DFT results

SiClF* on the Ni-terminated δ-Ni$_2$Si(100) surface (axes b < a < c) was studied in rev-vdW-DF2, where its shortest adsorbate-to-substrate Si–Ni bond distance equals 2.18 angstrom, its nearest-neighbor distance from adsorbate Si to surface Si equals 2.92 angstrom, its shortest adsorbate-to-substrate Cl–Ni bond distance equals 2.33 angstrom, its F–Si bond length in the adsorbate equals 1.62 angstrom and its Si–Cl bond length in the adsorbate equals 2.19 angstrom. Within ωB97M-V//ωB97X-D3(BJ), the gas-phase dissociation InF2(OH)⁻ → InF(OH)⁻ + F (remark: not checked against measurements) is found to have a dissociation energy D_0 of 3.71 eV. P6_3mc ZnO with a substitutional Sb_Zn concentration of 8.8×10²⁰ cm⁻³ (2.08% of Zn sites) (neutral impurities periodically arranged on sites of 3m symmetry, undoped crystal's r2SCAN cell dimensions, no spin-orbit interaction) was studied in LAK on r²SCAN geometries (remark: not checked against measurements; another form is close in energy, and other methods may prefer it), where its calculated mean energy of the in-gap impurity band above the valence band maximum equals 0.28 eV, its calculated minimum energy E$_{min}$ of the impurity-derived gap states (vs. VBM) equals 0.19 eV, its calculated high-energy edge of the impurity band in the forbidden gap, measured from the top of the valence band equals 0.35 eV, its electron filling of the in-gap dopant band equals 100 %, its proportion of the impurity-induced gap states residing on antimony equals 19 % and its proportion of the impurity-induced gap states on the antimony atom's nearest neighbours equals 48 %. Hg$_4$Ni (space group Im$\bar{3}$m) (r2SCAN-optimized geometry) was studied in DFT (PBEsol), where its ballistic conductance per unit area across the (001) plane equals 0.281 ×10¹⁵ S/m², its ballistic conductance per unit area across the (110) plane equals 0.299 ×10¹⁵ S/m² and its ballistic conductance per unit area across the (111) plane equals 0.316 ×10¹⁵ S/m². Within r²SCAN ΔSCF on r²SCAN+rVV10 geometries, a surface Al atom (bonded to 6 Ni and 2 Al, and to O of the adsorbate; 0.2 Å above the adsorbate-free surface's top heavy atom) beside intact adsorbed iPrOH on clean (110)-oriented NiAl surface (at a coverage of 1.08/nm²) (remark: its lab check passed, but had no case like this) is found to have an aluminum 2p3/2 core-electron binding energy shift (ΔCEBE) from the same level in the substrate of 0.42 eV, an Al 2p3/2 BE shift from the substrate line (initial-state part only) of 0.50 eV and an Al 2p3/2 final-state shift vs. the substrate line of -0.08 eV. Within PBE0-D3(BJ)//ωB97X-D3(BJ), dissociative electron capture by gaseous CF$_3$SO$_3$H to give CF$_3$SO$_3$⁻ and atomic hydrogen (parent molecule: trifluoromethanesulfonic acid) (remark: not checked against measurements) is found to have a minimum energy thermochemically required for the reaction at 0 K of -0.62 eV. Within r²SCAN-D4//ωB97X-D3(BJ), the dissociative (e,2e) reaction of gas-phase RuO(OH) leading to neutral Ru(OH) and the O⁺ ion (remark: not checked against measurements; a ground state's spin is unsure) is found to have a minimum energy thermochemically required for the reaction at 0 K of 19.12 eV. the reaction Ta(CH3)2Cl2* → Ta(CH3)2Cl* + Cl* on Al-terminated Al3Ta(110) was studied in optB88-vdW//rev-vdW-DF2 (remark: the same calculation in rev-vdW-DF2 missed its lab check), where its activation energy from the adsorbed reactant equals 0.50 eV. Within DFT (PBEsol), a Mo adatom on Ag(100) (remark: the same calculation in r2SCAN+rVV10 missed its lab check on barriers) is found to have a minimum activation energy for surface diffusion by hopping of 0.610 eV and an activation barrier for atomic exchange between the adatom and the surface layer of 0.601 eV. Within scalar-relativistic r²SCAN, an isolated pair of neutral Si and Tl atoms (lowest electronic state found, spin-unrestricted) is found to have a N↑ − N↓ at 0.6 Å separation of 1, a N↑ − N↓ at 0.7 Å separation of 1, a N↑ − N↓ at 0.8 Å separation of 1, a N↑ − N↓ at 0.9 Å separation of 1, a N↑ − N↓ at 1 Å separation of 1 and a N↑ − N↓ at 1.1 Å separation of 1. a single As_Mo defect on a site 0.7 Å under the stepped (321) surface of Mo was studied in BEEF-vdW on rescaled rev-vdW-DF2 geometries (remark: the same calculation in rev-vdW-DF2 missed its lab check on pure metals), where its substitution energy E$_{sub}$ with AsH$_3$ gas minus 3/2 H$_2$ as the As reservoir and solid Mo as the Mo reservoir equals -2.22 eV and its ΔE$_{seg}$ (this site minus the equivalent site at 4.0 Å depth) equals -2.03 eV. A C atom (bonded to H and 2 C) of gaseous 2,2,6,6-tetramethyl-3,5-heptanedione (enol) (Hthd) (isolated, in vacuum) was studied in HSE06 ΔSCF on r²SCAN+rVV10 geometries, where its C 1s CEBE (vs. vacuum, calibrated to one measured line) equals 289.74 eV and its shift in C 1s core ionisation energy relative to carbon attached to 4 H in CH$_4$ gas equals -1.10 eV.